hexagonal Ca3C3Se (space group No. 187) / DFT-r2SCAN / main Raman peak position: 175 cm-1 / % of total integrated Raman intensity in the dominant peak: 47 / differential Raman cross section per unit volume of the strongest line: 720 ×10⁻⁹ per cm per sr / total Raman scattering efficiency: 1500 ×10⁻⁹ per cm per sr / Tr(ε∞)/3: 5.21
monoclinic zinc azide (space group No. 5) / DFT-r2SCAN / main Raman peak position: 86 cm-1 / % of total integrated Raman intensity in the dominant peak: 21 / differential Raman cross section per unit volume of the strongest line: 280 ×10⁻⁹ per cm per sr / total Raman scattering efficiency: 1300 ×10⁻⁹ per cm per sr / Tr(ε∞)/3: 2.92
tetragonal indium(III) telluride (space group No. 109) / r2SCAN+rVV10 and r2SCAN / main Raman peak position: 121 cm-1 / % of total integrated Raman intensity in the dominant peak: 66 / differential Raman cross section per unit volume of the strongest line: 6900 ×10⁻⁹ per cm per sr / total Raman scattering efficiency: 10000 ×10⁻⁹ per cm per sr / Tr(ε∞)/3: 6.59
monoclinic CaLaAl3O7 (space group No. 4) / DFT-r2SCAN / main Raman peak position: 596 cm-1 / % of total integrated Raman intensity in the dominant peak: 10 / differential Raman cross section per unit volume of the strongest line: 12 ×10⁻⁹ per cm per sr / total Raman scattering efficiency: 120 ×10⁻⁹ per cm per sr / Tr(ε∞)/3: 3.13
hexagonal Na6ZnS4 (space group No. 186) / DFT-r2SCAN / main Raman peak position: 176 cm-1 / % of total integrated Raman intensity in the dominant peak: 18 / differential Raman cross section per unit volume of the strongest line: 43 ×10⁻⁹ per cm per sr / total Raman scattering efficiency: 240 ×10⁻⁹ per cm per sr / Tr(ε∞)/3: 3.61
tetragonal AgInGeSe4 (space group No. 82) / r2SCAN+rVV10 and r2SCAN / main Raman peak position: 172 cm-1 / % of total integrated Raman intensity in the dominant peak: 30 / differential Raman cross section per unit volume of the strongest line: 6500 ×10⁻⁹ per cm per sr / total Raman scattering efficiency: 21000 ×10⁻⁹ per cm per sr / Tr(ε∞)/3: 7.88
tetragonal Ag2AlBSe4 (space group No. 82) / DFT-r2SCAN / main Raman peak position: 183 cm-1 / % of total integrated Raman intensity in the dominant peak: 34 / differential Raman cross section per unit volume of the strongest line: 900 ×10⁻⁹ per cm per sr / total Raman scattering efficiency: 2700 ×10⁻⁹ per cm per sr / Tr(ε∞)/3: 7.03
orthorhombic Al5P3S3 (space group No. 25) / DFT-r2SCAN / main Raman peak position: 162 cm-1 / % of total integrated Raman intensity in the dominant peak: 45 / differential Raman cross section per unit volume of the strongest line: 460 ×10⁻⁹ per cm per sr / total Raman scattering efficiency: 1000 ×10⁻⁹ per cm per sr / Tr(ε∞)/3: 5.76
Zn2GeSiN4 (space group P21) / DFT-r2SCAN / main Raman peak position: 627 cm-1 / % of total integrated Raman intensity in the dominant peak: 45 / differential Raman cross section per unit volume of the strongest line: 110 ×10⁻⁹ per cm per sr / total Raman scattering efficiency: 250 ×10⁻⁹ per cm per sr / Tr(ε∞)/3: 5.11
hexagonal LiMg(NH3)2(BH4)3 (space group No. 176) / DFT-r2SCAN / main Raman peak position: 2404 cm-1 / % of total integrated Raman intensity in the dominant peak: 23 / differential Raman cross section per unit volume of the strongest line: 140 ×10⁻⁹ per cm per sr / total Raman scattering efficiency: 590 ×10⁻⁹ per cm per sr / Tr(ε∞)/3: 2.43
monoclinic Y4Al4O11 (space group No. 6) / DFT-r2SCAN / main Raman peak position: 142 cm-1 / % of total integrated Raman intensity in the dominant peak: 16 / differential Raman cross section per unit volume of the strongest line: 360 ×10⁻⁹ per cm per sr / total Raman scattering efficiency: 2300 ×10⁻⁹ per cm per sr / Tr(ε∞)/3: 4.65
Cu2MoO4 (space group Fddd) / DFT-r2SCAN / main Raman peak position: 925 cm-1 / % of total integrated Raman intensity in the dominant peak: 63 / differential Raman cross section per unit volume of the strongest line: 7400 ×10⁻⁹ per cm per sr / total Raman scattering efficiency: 12000 ×10⁻⁹ per cm per sr / Tr(ε∞)/3: 5.67
triclinic NSe2 (space group No. 1) / r2SCAN+rVV10 and r2SCAN / main Raman peak position: 52 cm-1 / % of total integrated Raman intensity in the dominant peak: 32 / differential Raman cross section per unit volume of the strongest line: 7900 ×10⁻⁹ per cm per sr / total Raman scattering efficiency: 25000 ×10⁻⁹ per cm per sr / Tr(ε∞)/3: 5.18
orthorhombic Sn3GeO8 (space group No. 71) / DFT-r2SCAN / main Raman peak position: 633 cm-1 / % of total integrated Raman intensity in the dominant peak: 65 / differential Raman cross section per unit volume of the strongest line: 69 ×10⁻⁹ per cm per sr / total Raman scattering efficiency: 110 ×10⁻⁹ per cm per sr / Tr(ε∞)/3: 4.15
LaGa3(BO3)4 (space group R32) / DFT-r2SCAN / main Raman peak position: 374 cm-1 / % of total integrated Raman intensity in the dominant peak: 13 / differential Raman cross section per unit volume of the strongest line: 6.9 ×10⁻⁹ per cm per sr / total Raman scattering efficiency: 51 ×10⁻⁹ per cm per sr / Tr(ε∞)/3: 3.40
Na3La2(BO3)3 (space group Amm2) / DFT-r2SCAN / main Raman peak position: 95 cm-1 / % of total integrated Raman intensity in the dominant peak: 16 / differential Raman cross section per unit volume of the strongest line: 21 ×10⁻⁹ per cm per sr / total Raman scattering efficiency: 130 ×10⁻⁹ per cm per sr / Tr(ε∞)/3: 3.01
tetragonal barium triselenide (space group No. 113) / r2SCAN+rVV10 and r2SCAN / main Raman peak position: 239 cm-1 / % of total integrated Raman intensity in the dominant peak: 44 / differential Raman cross section per unit volume of the strongest line: 8800 ×10⁻⁹ per cm per sr / total Raman scattering efficiency: 20000 ×10⁻⁹ per cm per sr / Tr(ε∞)/3: 7.25
BaSrMgAs2 (space group Cmc21) / r2SCAN+rVV10 and r2SCAN / main Raman peak position: 91 cm-1 / % of total integrated Raman intensity in the dominant peak: 24 / differential Raman cross section per unit volume of the strongest line: 680 ×10⁻⁹ per cm per sr / total Raman scattering efficiency: 2800 ×10⁻⁹ per cm per sr / Tr(ε∞)/3: 7.85
orthorhombic Bi2TiO5 (space group No. 36) / DFT-r2SCAN / main Raman peak position: 796 cm-1 / % of total integrated Raman intensity in the dominant peak: 13 / differential Raman cross section per unit volume of the strongest line: 200 ×10⁻⁹ per cm per sr / total Raman scattering efficiency: 1500 ×10⁻⁹ per cm per sr / Tr(ε∞)/3: 5.09
gallium nitride / DFT-r2SCAN / main Raman peak position: 564 cm-1 / % of total integrated Raman intensity in the dominant peak: 57 / differential Raman cross section per unit volume of the strongest line: 76 ×10⁻⁹ per cm per sr / total Raman scattering efficiency: 130 ×10⁻⁹ per cm per sr / Tr(ε∞)/3: 5.42; vs experiment: electronic permittivity 5.2 (wurtzite, averaged over three Cartesian directions)
rhombohedral BiZnO3 (space group No. 146) / DFT-r2SCAN / main Raman peak position: 579 cm-1 / % of total integrated Raman intensity in the dominant peak: 46 / differential Raman cross section per unit volume of the strongest line: 9100 ×10⁻⁹ per cm per sr / total Raman scattering efficiency: 20000 ×10⁻⁹ per cm per sr / Tr(ε∞)/3: 6.46
K3MnCrO8 (space group R3m) / DFT-r2SCAN / main Raman peak position: 936 cm-1 / % of total integrated Raman intensity in the dominant peak: 28 / differential Raman cross section per unit volume of the strongest line: 970 ×10⁻⁹ per cm per sr / total Raman scattering efficiency: 3500 ×10⁻⁹ per cm per sr / Tr(ε∞)/3: 3.05
orthorhombic Tl2TiO3 (space group No. 62) / DFT-r2SCAN / main Raman peak position: 783 cm-1 / % of total integrated Raman intensity in the dominant peak: 20 / differential Raman cross section per unit volume of the strongest line: 440 ×10⁻⁹ per cm per sr / total Raman scattering efficiency: 2200 ×10⁻⁹ per cm per sr / Tr(ε∞)/3: 5.13
rhombohedral Mg3In2S6 (space group No. 146) / r2SCAN+rVV10 and r2SCAN / main Raman peak position: 179 cm-1 / % of total integrated Raman intensity in the dominant peak: 42 / differential Raman cross section per unit volume of the strongest line: 730 ×10⁻⁹ per cm per sr / total Raman scattering efficiency: 1700 ×10⁻⁹ per cm per sr / Tr(ε∞)/3: 4.50